When Sc$_{2}$MoN$_{4}$ [#227] is calculated with DFT-r2SCAN, the modulus of elasticity in shear is 109 GPa and the Young's modulus is 278 GPa.